First-principles data

Q: What does r2SCAN meta-GGA give for the recoil ejection of AlF from the surface of clean Al(110) surface after addition of 6.7 F/nm² (kick along the outward normal to the group AlF as a whole, which has 4 Al-F bonds to the surface and whose Al lies 1.64 Å below the highest atom, 0.90 nm² cell at 0 K)?
A: The mean length of its Al–F bonds with the surface prior to the kick is 1.82 Å, the Al-F bond distance internal to the group, pre-kick is 1.64 Å, the sum of Bader charges over the group's atoms prior to recoil is 1.69 e, the initial Bader charge of the Al recoil atom is 2.53 e and the avg. Bader charge (bonded F neighbors, pre-kick) is -0.92 e.